{"compound": "ruthenium interstitial in amorphous TeO2", "system": "energetically preferred site of each cell, arithmetic mean over cells", "method": "DFT-r2SCAN", "remark": "not checked against measurements; a learned potential made the glass", "(4+/3+) CTL above the VBM [eV]": 1.06, "(3+/+) CTL above the VBM [eV]": 1.24, "(+/0) CTL above the VBM [eV]": 1.90, "(0/−) CTL above the VBM [eV]": 2.08}
{"compound": "rhombohedral BaTiO3", "space_group": "R3m", "system": "interstitial Zn", "method": "DD-RSH-CAM", "remark": "a lower state may be missing; this method missed its lab check", "(2+/+) CTL above the VBM [eV]": 3.71, "(2+/+) CTL below the CBM [eV]": 1.48}
{"compound": "ordered Mg0.5Zn0.5O", "space_group": "Pmc21", "system": "Al on the Mg site, alloy with an ordered atomic arrangement", "method": "HSE06 + a hydrogenic model with r2SCAN's band mass", "remark": "the host's gap may be too narrow; this method missed its lab check", "(+/0) CTL above the VBM [eV]": 3.78, "(+/0) CTL below the CBM [eV]": 0.08}
{"compound": "Ga3AlP4", "space_group": "P-43m", "system": "Te on P's site, an ordered alloy", "method": "HSE06 + a hydrogenic model with r2SCAN's band mass", "remark": "this method missed its lab check", "(+/0) CTL above the VBM [eV]": 2.25, "(+/0) CTL below the CBM [eV]": 0.04}
{"compound": "BiSbTe3", "space_group": "P2/m", "system": "Sn on Te's site, an ordered alloy, on the 2n site with 1 Sb + 2 Bi neighbours at a mean 3.04 Å", "method": "DFT-HSE06", "remark": "an unsure finite-size correction; spin-orbit coupling matters here, and is left out; a charge may not be stable; this method missed its lab check", "(2+/0) CTL above the VBM [eV]": 0.17, "(2+/0) CTL below the CBM [eV]": 0.47}
{"compound": "ordered Ga0.875Al0.125As", "space_group": "F-43m", "system": "Ta on the Ga site, ordered compound, not a random alloy, Wyckoff site 4a, 4 × As at d_avg = 2.46 Å", "method": "r2SCAN with HSE06 band edges", "remark": "spin-orbit coupling matters here, and is left out; less sure for a partly filled d or f shell", "(+/0) CTL above the VBM [eV]": 0.60, "(+/0) CTL below the CBM [eV]": 0.88}
{"compound": "GaN (gallium nitride)", "system": "pair made of Be on the Ga site and the Ga vacancy, total magnetic moment 2 μB for q = +2 and 1 μB for q = +1", "method": "DD-r2SCAN", "remark": "the same atoms are lower as another defect", "(2+/+) CTL above the VBM [eV]": 0.88, "(2+/+) CTL below the CBM [eV]": 2.81}
{"compound": "Al2SbAs", "space_group": "P-4m2", "system": "Ag on Al's site, an ordered alloy", "method": "DFT-HSE06", "remark": "spin-orbit coupling matters here, and is left out; less sure for a partly filled d or f shell", "(−/2−) CTL above the VBM [eV]": 0.97, "(−/2−) CTL below the CBM [eV]": 0.37}
{"compound": "interstitial Zr inside the layer in free-standing monolayer ZrNCl (β)", "method": "r2SCAN+rVV10+SOC", "remark": "the same atoms are lower as another defect; such values missed their lab check", "(+/0) CTL above the VBM [eV]": 1.64, "(+/0) CTL below the CBM [eV]": 0.55, "(+1/0) transition level referenced to vacuum [eV]": -5.30}
{"compound": "zinc-blende BAs", "system": "Ni on the B site, total magnetic moment 3 μB for q = 0 and 2 μB for q = -1", "method": "DFT-r2SCAN", "remark": "this method missed its lab check", "(0/−) CTL above the VBM [eV]": 0.55, "(0/−) CTL below the CBM [eV]": 0.82}
{"compound": "α-Ga2O3", "space_group": "R-3c", "system": "Ag at an interstitial site", "method": "r2SCAN with HSE06 band edges", "remark": "a lower state may be missing; less sure for a partly filled d or f shell; an unsure finite-size correction; the carriers may be the host's own; a charge may not be stable; the host's gap may be too narrow", "(4+/3+) CTL above the VBM [eV]": 0.66, "(4+/3+) CTL below the CBM [eV]": 3.97}
{"compound": "interstitial oxygen in amorphous InGaZnO4 quenched at 270 K/ps", "system": "at a site where it rests at charge 0 as a peroxide ion, with O bonded to Zn at 2.00 Å, In at 2.09 Å, and O bonded to In at 2.12 Å, Zn at 2.27 Å, Zn at 2.32 Å", "method": "DFT-HSE06", "remark": "a learned potential made the glass; not checked against measurements, and a related check on crystals missed; one site in one model; includes a lasting rearrangement of the glass", "(0/2−) CTL above the VBM [eV]": 0.97}
{"compound": "Zn4SeS3", "space_group": "P-43m", "system": "interstitial P, an ordered alloy", "method": "G0W0 from r2SCAN + r2SCAN relaxation energies", "remark": "a lower state may be missing; a charge may not be stable; the host's gap may be too narrow; not converged with the cell's size; not checked against measurements", "(2+/+) CTL above the VBM [eV]": 0.61}
{"compound": "wurtzite BeO", "space_group": "P63mc", "system": "F on O's site, net spin 1 μB at charge -2 and 0 μB at charge -3, in a metastable form at charge -3", "method": "DD-r2SCAN", "remark": "one charge is never the lowest (negative U)", "(2−/3−) CTL above the VBM [eV]": 10.22, "(2−/3−) CTL below the CBM [eV]": 1.50}
{"compound": "α-Al2O3", "system": "pair made of Zn on the Al site and Zr on the Al site, global-minimum configuration found for each charge state", "method": "DFT-HSE06", "remark": "its two charges lie on unlike sites or axes; not checked against measurements", "(0/−) CTL above the VBM [eV]": 6.64, "pressure coefficient of the (0/-1) transition level relative to the valence band maximum [meV/GPa]": 13, "d(EC − ET)/dp, 0/-1 level [meV/GPa]": 39}
{"compound": "4H-SiC", "system": "pair made of As on the Si site and P on the C site, at the h site of C and the k site of Si, spin moment 1 μB in charge state +1 and 0 μB in charge state 0", "method": "HISS", "remark": "one charge is never the lowest (negative U); the same atoms are lower as another defect; this method missed its lab check", "(+/0) CTL above the VBM [eV]": 2.86, "(+/0) CTL below the CBM [eV]": 0.82}
{"compound": "GaP (gallium phosphide)", "system": "Li at an interstitial site", "method": "r2SCAN with HSE06 band edges + a hydrogenic model with r2SCAN's band mass", "remark": "a lower state may be missing", "(+/0) CTL above the VBM [eV]": 2.23, "(+/0) CTL below the CBM [eV]": 0.03, "lab value": "GaP (F-43m): defect level below the conduction band = 56 meV (for Li, donor, the other tetrahedral interstitial site, photoluminescence), defect level below the conduction band = 56 meV (for Li, donor, other tetrahedral interstitial site)"}
{"compound": "extra Co atom in amorphous SiO2 with one OH group per six Si", "system": "energetically preferred site of each cell, arithmetic mean over cells", "method": "PBEsol on r2SCAN geometries", "remark": "not checked against measurements; the glass is a bond-switching model; charge or spin leaves the guest in some cells; inside a band", "(3+/2+) CTL above the VBM [eV]": -1.26}
{"compound": "alpha-Si3N4", "system": "C on the Si site, Wyckoff position 6c, coordinated by 4 N at an average distance of 1.74 Å", "method": "DD-RSH-CAM", "(+/0) CTL above the VBM [eV]": 1.15, "(+/0) CTL below the CBM [eV]": 6.11}
{"compound": "monoclinic HfO2", "space_group": "P21/c", "system": "pair made of W on the Hf site and the O vacancy, O site with 4 Hf ligands, mean bond length 2.20 Å, net spin moment 1 μB when the charge is +1 and 2 μB when it is 0", "method": "DFT-r2SCAN", "remark": "this method missed its lab check", "(+/0) CTL above the VBM [eV]": 3.03, "(+/0) CTL below the CBM [eV]": 1.55}
{"compound": "added Mo atom in a-SiCN:H (H content 21 at.%)", "system": "energetically preferred site of each cell, arithmetic mean over cells", "method": "r2SCAN+rVV10 on r2SCAN geometries", "remark": "not checked against measurements; the glass is a bond-switching model; the guest binds to a flaw of the glass in some cells", "(3+/+) CTL above the VBM [eV]": 0.08, "(+/0) CTL above the VBM [eV]": 0.36}
{"compound": "Bi3SbTe6", "space_group": "R-3m", "system": "F at an interstitial site, alloy with an ordered atomic arrangement", "method": "DFT-HSE06", "remark": "a lower state may be missing; spin-orbit coupling matters here, and is left out; this method missed its lab check", "(+/−) CTL above the VBM [eV]": 0.15, "(+/−) CTL below the CBM [eV]": 0.57}
{"compound": "cubic SrTiO3", "space_group": "Pm-3m", "system": "vanadium (V, which isn't a vacancy) on Ti's site", "method": "r2SCAN with HSE06 band edges", "remark": "less sure for a partly filled d or f shell; the host's gap is unsure; this method missed its lab check", "(+/0) CTL above the VBM [eV]": 2.24, "(+/0) CTL below the CBM [eV]": 1.09}
{"compound": "cubic Sc2O3", "system": "pair made of F on the O site and N on the O site, global-minimum configuration found for each charge state", "method": "DFT-r2SCAN", "remark": "its two charges lie on unlike sites or axes; not checked against measurements", "(+/0) CTL above the VBM [eV]": 1.23, "pressure coefficient of the (+1/0) transition level relative to the valence band maximum [meV/GPa]": -1, "d(EC − ET)/dp, +1/0 level [meV/GPa]": 9}